| Crystal | Space group | Case | Theory | Remark | Result |
|---|---|---|---|---|---|
| unsupported (101) nanosheet comprising 8 cationic layers of orthorhombic Pca21-HfO2 | - | polar axis c, with 1 × (O replaced by N on the positive face and O replaced by F on the negative face) per 36 Å² cell | HSE06 on r²SCAN+rVV10 geometries | this method missed its lab check; the k-mesh can miss a band edge | ionisation potential from the bulk valence band maximum at the positively polarised face 7.59 eV; IE from the bulk valence band edge (P⁻ face) 8.31 eV |
| HfZrO4 (HZO) | P-1 | H atom occupying an O lattice site (H(O)), an ordered alloy, on the 2i site with 1 Hf + 2 Zr + 1 O neighbours at a mean 2.20 Å | DFT-r2SCAN | - | nearest-neighbour H–Zr distance, charge state 0 2.09 Å; displacement of H from the lattice site in charge state 0 0.10 Å; nearest-neighbour H–Hf distance, charge state -1 2.02 Å; displacement of H from the lattice site in charge state -1 0.47 Å |
| amorphous 1:3:6 indium-gallium-zinc oxide | - | O atom (neighbours Zn at 1.88 Å (which has 3 O), Zn at 1.96 Å (4 O), Zn at 2.03 Å (4 O), Zn at 2.08 Å (4 O); 2.53 Å from the defect) with the most spin in its sphere at interstitial H (charge 0; as H on metal; nearest metals Zn at 1.7 Å, Zn at 1.7 Å, Zn at 2.8 Å, Zn at 3.0 Å and Zn at 3.1 Å) | DFT-r2SCAN | a learned potential made the glass; the structure isn't a minimum in HSE06; this form is never the stable one in HSE06 | A_iso(¹⁷O) -32.0 MHz; principal ¹⁷O HFCC (smallest in magnitude) 11.0 MHz; principal ¹⁷O hyperfine coupling constant of intermediate magnitude 11.0 MHz; ¹⁷O hyperfine tensor eigenvalue of greatest magnitude -119 MHz |
| Ta | Im-3m | jump of one solute Ge atom into a neighboring Ta vacancy, 2.86 Å jump with fractional vector 0.5, 0.5, 0.5 | r²SCAN + a wind-force scattering model | this method missed its lab check; its sign is often wrong in transition metals | wind effective valence times resistivity, K, with the current parallel to the atomic jump (negative sign for a wind force along the electron flow) 100 μΩ-cm |
| CH adlayer on the Co/Si-terminated CoSi(100) surface | - | 1.17 nm² cell | rev-vdW-DF2 | lies above a mixture of thinner and denser layers in rev-vdW-DF2 | work function at an adsorbate density of 8.5 nm⁻² 3.95 eV; layer-averaged Bader charge of the adsorbates at a surface density of 8.5 nm⁻² -1.43 e |
| amorphous Al2O3 film surface with an areal OH density of 7.2/nm² | - | MoCl5 adsorbed on a full inhibitor layer of ethanethiol (bound by EtSH + OH* → C2H5S* + H2O; 4.5 per nm²), less one molecule per cell,, 1.11 nm² cell | HSE06-D3(BJ)//r²SCAN+rVV10 | not checked against measurements; one patch of a glass that a learned potential made; the slab has a lower form | molecular adsorption energy (negative if bound) -1.57 eV |
| O vacancy with added 2 H near the interface of SiO2 on the polar faces of 4H-SiC | - | 0.9 Å into the amorphous SiO2 from interface 1, the Si face, (0001), of 4H-SiC against SiO2 | DFT-r2SCAN | one site in one model; this method missed its lab check | bond length Si-H (q = 0) 1.455 Å; harmonic Si-H stretch wavenumber, charge state 0 2376 cm^-1; fundamental Si-H stretch frequency (anharmonic), charge state 0 2316 cm^-1; harmonic Si-D stretch wavenumber at charge state 0 1710 cm^-1; anharmonic Si-D stretch wavenumber at charge state 0 1678 cm^-1 |
| H-terminated Si(110) (apart from the reaction site) | - | band of the Ge-Cl stretch of Cl bonded to Ge (mixed with the motion of the slab's own bonds; one mode per cell) at the reacting site after the step SiH2Cl2(g) → SiH2Cl* + Cl* (at two bonded surface atoms (bare Ge and bare Ge)), 1.3 nm² cell | rev-vdW-DF2 | not checked against measurements; the product may have lower forms; less sure, as it couples to atoms that were held | per-cell infrared absorption intensity for light polarized normal to the surface 2.9 km/mol |
| defect complex V_O + 2 F near the heterointerface of an amorphous Al2O3 film on amorphous InGaZn4O7 | - | 0.1 Å into the amorphous Al2O3 from interface 1 | HISS | one site in one model; a nearby site is lower; a lower state of another sort isn't counted; a lower structure may be missing; not checked against measurements | reaction energy for defect passivation using F2 molecules as source or sink of atoms, Fermi level at the middle of the amorphous InGaZn4O7 band gap (exothermic negative) -6.87 eV; ΔE_rxn for passivation from 2 HF releasing H2 (exothermic negative), at mid-gap EF of amorphous InGaZn4O7 -0.79 eV |
| MnP-type RhSi(010) + 1 adsorbed H atom per cell | - | 142 Å² surface cell | DFT-r2SCAN | not checked against measurements | k∥-conserving fraction of electron reflection 0.93; interband reflection fraction for electrons 0.33 |
| Ne + Ru system (two neutral atoms in free space) | - | lowest electronic state found, relative to the separate atoms | scalar-relativistic Hartree-Fock | not checked against measurements | interatomic potential energy U(r) at r = 1.8 Å 3.042 eV; interatomic potential energy U(r) at r = 2 Å 1.510 eV; interatomic potential energy U(r) at r = 2.2 Å 0.815 eV; interatomic potential energy U(r) at r = 2.4 Å 0.471 eV; interatomic potential energy U(r) at r = 2.6 Å 0.286 eV; interatomic potential energy U(r) at r = 2.8 Å 0.178 eV |
| Mg–Hf pair replacing two host Al atoms at the 180° domain wall lying in the (21-30) plane of wurtzite (P6_3mc) AlN | - | an IDB* with a kink every 2½ cells, whose step moves those kinks, charge 0, defect at (0.333, 0.667, 0) and (-0.333, 0.333, -0.5) of the non-polar parent's cell, one defect per 82 Å² of wall | r²SCAN on r²SCAN+rVV10 geometries | not checked against measurements | binding energy of the defect to the domain wall, positive for attraction 0.039 eV; absolute energy difference between the two domains 0.077 eV |